DFT results

CsDyMgTe3 [Cmcm] / r2SCAN+rVV10 shifted to the HSE06 gap / refractive index at long wavelengths 2.42 / electronic permittivity 5.84 / refractive index at 589 nm 2.65 / birefringence at long wavelengths 0.128 / birefringence at 589 nm 0.254 / onset of direct absorption at 1 per μm 2.48 eV
Pa2Ba3As2O5 [I4/mmm, No. 139] / r2SCAN shifted to the HSE06 gap with spin–orbit coupling / refractive index at long wavelengths 2.47 / electronic permittivity 6.11 / refractive index at 589 nm 2.88 / birefringence at long wavelengths 0.247 / birefringence at 589 nm 0.401 / onset of direct absorption at 1 per μm 1.86 eV
TlHF2 [I4/mcm] / r2SCAN shifted to the HSE06 gap / refractive index at long wavelengths 1.76 / electronic permittivity 3.09 / refractive index at 589 nm 1.79 / birefringence at long wavelengths 0.032 / birefringence at 589 nm 0.040 / Abbe number 29
Sb2XeF12 [P2_1, No. 4] / r2SCAN+rVV10 shifted to the HSE06 gap / refractive index at long wavelengths 1.50 / electronic permittivity 2.24 / refractive index at 589 nm 1.51 / birefringence at long wavelengths 0.078 / birefringence at 589 nm 0.085 / Abbe number 49